DFT results

| Crystal | Space group | Method | Magnetic moment per atom [μB/atom] |
|---|---|---|---|
| Li5GeN3 | #59 | r2SCAN+rVV10 | 0.0 |
| HgPSe3 | #15 | PBE | 0.0 |
| Sn4RhCs | #140 | r²SCAN | 0.0 |
| CaCO3 | #155 | HSE06 | 0.0 |